Computed values

At the r2SCAN+rVV10 level, a single Ge adatom on graphene shows a nearest-neighbour distance to C at the saddle point for the most facile hop of 2.50 angstrom, a saddle-point height over the outermost atom of the clean surface, lowest-energy hopping path of 2.52 angstrom, a QTAIM (Bader) charge at the saddle point of the lowest-barrier hop of 0.14 e and an adatom spin moment magnitude (Hirshfeld) at the lowest-barrier hopping saddle point of 1.45 μ_B.

At the r2SCAN+rVV10 level, a single Ta atom adsorbed on clean TaC(100) shows a nearest-neighbour distance to C at the saddle point for the most facile hop of 1.97 angstrom, a saddle-point height over the outermost atom of the clean surface, lowest-energy hopping path of 1.80 angstrom, a QTAIM (Bader) charge at the saddle point of the lowest-barrier hop of 0.50 e and an adatom spin moment magnitude (Hirshfeld) at the lowest-barrier hopping saddle point of 0.00 μ_B.

At the RPBE level, a single Mo atom adsorbed on the Co(0001) surface at 1/4 ML C coverage (remark: the added element's arrangement is assumed) shows a nearest-neighbour distance to C at the saddle point for the most facile hop of 1.89 angstrom, a saddle-point height over the outermost atom of the clean surface, lowest-energy hopping path of 0.88 angstrom, a QTAIM (Bader) charge at the saddle point of the lowest-barrier hop of 0.70 e and an adatom spin moment magnitude (Hirshfeld) at the lowest-barrier hopping saddle point of 0.06 μ_B.